First-principles data

With r2SCAN meta-GGA, we obtain for B2 MnNi [Pm-3m, cubic] a largest local moment of 3.78 μ_B, a saturation magnetic polarisation Js of 2.25 T, an abs(P(EF)) of 39 % and a lowest energy among non-FM spin configurations, referenced to FM of 141 meV per magnetic atom.

Calculations on Mn2FeSn3 [Cmmm, orthorhombic] with r2SCAN meta-GGA yield a largest local moment of 3.33 μ_B, a saturation magnetic polarisation Js of 0.00 T, an abs(P(EF)) of 0.00 % and a lowest energy among non-FM spin configurations, referenced to FM of -7 meV per magnetic atom.

With r2SCAN meta-GGA, we obtain for Ce2Co15Al2 [R-3m, rhombohedral] a largest local moment of 1.83 μ_B, a saturation magnetic polarisation Js of 1.02 T and an abs(P(EF)) of 52 %.

Calculations on Co24Pt5 [I-43m, cubic] with r2SCAN meta-GGA yield a largest local moment of 2.02 μ_B, a saturation magnetic polarisation Js of 1.61 T, an abs(P(EF)) of 71 % and a lowest energy among non-FM spin configurations, referenced to FM of 191 meV per magnetic atom.

With HSEsol, we obtain for MoOF3 [P21/c, monoclinic] (remark: the magnetic order is undecided) a largest local moment of 0.39 μ_B and a saturation magnetic polarisation Js of 0.16 T.

With r²SCAN+U, we obtain for LaYCr2O8 [I-4m2, tetragonal] a largest local moment of 0.84 μ_B, a saturation magnetic polarisation Js of 0.14 T and a lowest energy among non-FM spin configurations, referenced to FM of 4 meV per magnetic atom.

With r2SCAN meta-GGA, we obtain for Al2Ir2O7 [I-4m2, tetragonal] (remark: the magnetic order is undecided) a largest local moment of 0.45 μ_B, a saturation magnetic polarisation Js of 0.21 T, an abs(P(EF)) of 97 % and a lowest energy among non-FM spin configurations, referenced to FM of 4 meV per magnetic atom.

With OFR2, we obtain for Ni2Ru [Immm, orthorhombic] (remark: the magnetic order is undecided) a largest local moment of 0.37 μ_B, a saturation magnetic polarisation Js of 0.32 T, an abs(P(EF)) of 23 % and a lowest energy among non-FM spin configurations, referenced to FM of 3 meV per magnetic atom.

With r2SCAN meta-GGA, we obtain for ScTiAs [I4/mmm, tetragonal] a largest local moment of 0.61 μ_B, a saturation magnetic polarisation Js of 0.00 T, an abs(P(EF)) of 0.00 % and a lowest energy among non-FM spin configurations, referenced to FM of -28 meV per magnetic atom.

With r2SCAN meta-GGA, we obtain for G-phase MnAl12 a largest local moment of 2.10 μ_B, a saturation magnetic polarisation Js of 0.00 T and an abs(P(EF)) of 0.00 %.

Calculations on FeHfCl6 [P-31c, trigonal] with HSE06+D3 yield a largest local moment of 3.60 μ_B, a saturation magnetic polarisation Js of 0.00 T and a lowest energy among non-FM spin configurations, referenced to FM of -6 meV per magnetic atom.

With r2SCAN meta-GGA, we obtain for LiVF3 [R3c, rhombohedral] (remark: the magnetic order is undecided) a largest local moment of 2.27 μ_B, a saturation magnetic polarisation Js of 0.65 T and a lowest energy among non-FM spin configurations, referenced to FM of 1 meV per magnetic atom.

With r2SCAN meta-GGA, we obtain for TiOF [P42/m, tetragonal] (remark: the magnetic order is undecided) a largest local moment of 0.67 μ_B, a saturation magnetic polarisation Js of 0.34 T and a lowest energy among non-FM spin configurations, referenced to FM of 1 meV per magnetic atom.

With r2SCAN meta-GGA, we obtain for Gd2PdAs2 [P63/mmc, hexagonal] (remark: the magnetic order is undecided) a largest local moment of 7.04 μ_B, a saturation magnetic polarisation Js of 0.00 T, an abs(P(EF)) of 0.00 % and a lowest energy among non-FM spin configurations, referenced to FM of -1 meV per magnetic atom.

Calculations on YHfNi [Cmcm, orthorhombic] with r²SCAN+rVV10 yield a largest local moment of 0.23 μ_B, a saturation magnetic polarisation Js of 0.00 T, an abs(P(EF)) of 0.00 % and a lowest energy among non-FM spin configurations, referenced to FM of -5 meV per magnetic atom.

With r²SCAN0, we obtain for LuMoO4 [C2/c, monoclinic] a largest local moment of 0.47 μ_B, a saturation magnetic polarisation Js of 0.00 T and a lowest energy among non-FM spin configurations, referenced to FM of -3 meV per magnetic atom.